Simulation summary

Q: What does HSE06//r²SCAN+rVV10 give for initially bare 4H-SiC(11-20) after adsorption of 29.8 H per nm² (A = 1.07 nm² per surface cell) (remark: a rebuilt layer, which a real surface needn't reach; r2SCAN+rVV10 missed its lab check on level shifts)?
A: The shift of the vacuum level from the unmodified surface (against the potential deep in the slab) is -0.59 eV.